DFT results

Within HSE06, the aluminum-iron pair (Al_Ga–Fe_Ga) in monoclinic gallium sesquioxide is found to have a total magnetic moment in charge state 0 of 5 Bohr magnetons and a total magnetic moment in charge state -1 of 4 Bohr magnetons.
Mg vacancy in clinopyroxene MgGeO3 in C2/c (site 4e at 0 0.73 0.25, in the growth that favours it most) was studied in r2SCAN with HSE06 band edges (remark: further charges may be stable), where its formation energy with the Fermi level at midgap equals 3.30 eV.
Within r2SCAN, a (001)-oriented surface of Sc₃GeS₂ in Immm (ScS-terminated, with ScGe beneath) is found to have an E_surf of 1.14 J/m².
Within r2SCAN with HSE06 band edges, lithium at an interstitial site in wurtzite beryllium monoxide in P6₃mc (remark: further charges may be stable) is found to have a number of unpaired electrons (q = +1) of 0.00 and a number of unpaired electrons (q = 0) of 1.
Within HSE06, a nitrogen-on-oxygen substitution in delafossite copper aluminum dioxide in R3̄m (remark: further charges may be stable) is found to have a (0/1-) charge transition level above the VBM of 0.74 eV and a (0/1-) charge transition level below the CBM of 2.74 eV.
Within r2SCAN, a (111)-oriented surface of Ti₆AuGa in Pm3̄ (terminated by half a plane of Au, with 3 Ti beneath) is found to have an E_surf of 2.09 J/m².
Within HSE06, the nitrogen-phosphorus pair (N_C–P_Si) in 3C-carborundum in F4̄3m (remark: shallow levels aren't counted) is found to have a highest charge state in which the defect is stable of 2 e and a lowest stable charge state of 0 e.
A (100)-oriented surface of Tl₂Sn₂S₃ in C2/c (S-terminated, with TlSn beneath, from the bulk band edges) was studied in HSE06, where its ionization potential (IP) equals 4.84 eV.